crystal; symmetry; theory; remark; result
SnPd₂Rh; P4/mmm, #123; HSE06; -; "C13 147.0 GPa; C33 250.3 GPa; C44 62.65 GPa; Hill-averaged Poisson ratio 0.364; polycrystalline longitudinal sound velocity 4.734 km s⁻¹; shear sound speed (polycrystalline) 2.189 km s⁻¹"
VNbCN; P6̄m2, #187; PBEsol; -; "C13 223.5 GPa; C33 624.2 GPa; C44 213.5 GPa; max. atomic spin moment ms 0.361 μ_B; Hill-averaged Poisson ratio 0.241; polycrystalline longitudinal sound velocity 8.951 km s⁻¹"
ZnHgBe₂Te₄; P3m1, #156; HISS+SOC; -; "C13 29.35 GPa; C33 126.0 GPa; C44 24.31 GPa; Hill-averaged Poisson ratio 0.274; polycrystalline longitudinal sound velocity 3.845 km s⁻¹; shear sound speed (polycrystalline) 2.145 km s⁻¹"
CdPt₃; P4/mmm, #123; BEEF-vdW; -; "C13 144.2 GPa; C33 227.6 GPa; C44 62.61 GPa; Hill-averaged Poisson ratio 0.360; polycrystalline longitudinal sound velocity 3.710 km s⁻¹; shear sound speed (polycrystalline) 1.735 km s⁻¹"
In₂SrSe₄; I422, #97; optB88-vdW; -; "C13 16.22 GPa; C33 83.18 GPa; C44 15.94 GPa; Hill-averaged Poisson ratio 0.268; polycrystalline longitudinal sound velocity 3.244 km s⁻¹; shear sound speed (polycrystalline) 1.826 km s⁻¹"
LaNaTe₂; R3̄m, #166; optB88-vdW; -; "C13 23.20 GPa; C33 44.97 GPa; C44 21.44 GPa; Hill-averaged Poisson ratio 0.256; polycrystalline longitudinal sound velocity 3.448 km s⁻¹; shear sound speed (polycrystalline) 1.974 km s⁻¹"
SnSiS₄; I4̄, #82; PBEsol; -; "C13 20.22 GPa; C33 35.15 GPa; C44 21.18 GPa; Hill-averaged Poisson ratio 0.237; polycrystalline longitudinal sound velocity 3.377 km s⁻¹; shear sound speed (polycrystalline) 1.982 km s⁻¹"
Zr₃HfBr₈; R3m, #160; rVV10; -; "C13 14.20 GPa; C33 43.57 GPa; C44 8.55 GPa; Hill-averaged Poisson ratio 0.260"
LuGeTe₃; P3̄1m, #162; rev-vdW-DF2; -; "C13 10.23 GPa; C33 30.53 GPa; C44 10.04 GPa; Hill-averaged Poisson ratio 0.255"
Al₄InP₅; I4̄, #82; LDA; -; "C13 64.42 GPa; C33 127.0 GPa; C44 59.76 GPa; Hill-averaged Poisson ratio 0.271; empirical Vickers hardness estimate 6.937 GPa; polycrystalline longitudinal sound velocity 6.975 km s⁻¹"
Nb2PtPd; I4/mmm; PBEsol; -; "C13 171.0 GPa; C33 390.5 GPa; C44 146.5 GPa; Drude plasma energy ħω_p averaged over directions 6.640 eV; in-plane Drude plasma frequency 6.733 eV; bare c-axis plasma frequency ωp,c 6.451 eV"
Al4TeSeS2; R3m; rVV10; -; "C13 12.15 GPa; C33 37.06 GPa; C44 7.87 GPa; Hill-averaged Poisson ratio 0.270"
TlCs₃F₄; R3m, #160; PBEsol; -; "C13 15.75 GPa; C33 27.00 GPa; C44 10.18 GPa; Hill-averaged Poisson ratio 0.318; polycrystalline longitudinal sound velocity 2.436 km s⁻¹; shear sound speed (polycrystalline) 1.257 km s⁻¹"
Cu₂RhTi; I4/mmm, #139; PBEsol; -; "C13 145.2 GPa; C33 262.2 GPa; C44 112.8 GPa; Drude plasma energy ħω_p averaged over directions 4.294 eV; in-plane Drude plasma frequency 4.674 eV; bare c-axis plasma frequency ωp,c 3.411 eV"
ZrIr2Cu; P4/mmm; HSE12s; -; "C13 189.8 GPa; C33 340.3 GPa; C44 123.0 GPa; Hill-averaged Poisson ratio 0.302; polycrystalline longitudinal sound velocity 5.005 km s⁻¹; shear sound speed (polycrystalline) 2.664 km s⁻¹"
CaMgAsCl; R-3m; rVV10; -; "C13 27.18 GPa; C33 31.97 GPa; C44 28.29 GPa; Hill-averaged Poisson ratio 0.256"
ZnCd₂MgS₄; R3m, #160; HSE03; -; "C13 40.74 GPa; C33 108.0 GPa; C44 18.37 GPa; Hill-averaged Poisson ratio 0.343; polycrystalline longitudinal sound velocity 4.789 km s⁻¹; shear sound speed (polycrystalline) 2.342 km s⁻¹"
Mg2Sc2S2Se3; P-3m1; rVV10; -; "C13 21.97 GPa; C33 55.22 GPa; C44 2.67 GPa; Hill-averaged Poisson ratio 0.386"
CoHfP; P6̄m2, #187; PBEsol; -; "C13 139.6 GPa; C33 223.3 GPa; C44 103.9 GPa; Hill-averaged Poisson ratio 0.311; polycrystalline longitudinal sound velocity 5.464 km s⁻¹; shear sound speed (polycrystalline) 2.862 km s⁻¹"
VCu₃S₃Se; R3m, #160; PBEsol; -; "C13 33.73 GPa; C33 76.73 GPa; C44 34.22 GPa; Hill-averaged Poisson ratio 0.258; polycrystalline longitudinal sound velocity 4.332 km s⁻¹; shear sound speed (polycrystalline) 2.475 km s⁻¹"
TiAg₄Te₄; I4̄2m, #121; GAM; -; "C13 17.33 GPa; C33 31.93 GPa; C44 10.95 GPa; Hill-averaged Poisson ratio 0.308; polycrystalline longitudinal sound velocity 2.504 km s⁻¹; shear sound speed (polycrystalline) 1.319 km s⁻¹"
BiInNa₂I₆; R3, #146; PBEsol; -; "C13 12.36 GPa; C33 20.15 GPa; C44 6.64 GPa; Hill-averaged Poisson ratio 0.362; polycrystalline longitudinal sound velocity 2.070 km s⁻¹; shear sound speed (polycrystalline) 0.963 km s⁻¹"
Zn₃CdMg₂S₆; P3m1, #156; PBEsol; -; "C13 45.17 GPa; C33 120.9 GPa; C44 17.81 GPa; Hill-averaged Poisson ratio 0.347; polycrystalline longitudinal sound velocity 5.203 km s⁻¹; shear sound speed (polycrystalline) 2.521 km s⁻¹"
Zn₂V; P6/mmm, #191; PBEsol; "not the ground state; doubtful"; "C13 70.66 GPa; C33 258.5 GPa; C44 98.23 GPa; Drude plasma energy ħω_p averaged over directions 2.739 eV; in-plane Drude plasma frequency 1.761 eV; bare c-axis plasma frequency ωp,c 4.037 eV"